Crystal & Space group & Method & Remark & B0 [GPa] \\
\hline
BiAm & R-3m, #166 & DFT (PBEsol) & - & 46 \\
SbAlO3 & R3m, #160 & DFT (PBEsol) & - & 117 \\
GdLaH2I4 & C2/m, #12 & PET-OMat-S+D3(BJ) (machine-learned potential) & - & 26 \\
WLa2 & I4/mmm, #139 & DFT (PBEsol) & - & 33 \\
ZnKRbTe & F-43m, #216 & AM05+U & - & 13 \\
AlCd2LiTe4 & I-42m, #121 & r2SCAN meta-GGA & - & 35 \\
AlCuAg2 & P4/mmm, #123 & r2SCAN meta-GGA & - & 121 \\
TlSr3 & P4/mmm, #123 & DFT-LDA & doubtful: it relaxed to a cell whose proportions differ from the given one's by over 8% & 26 \\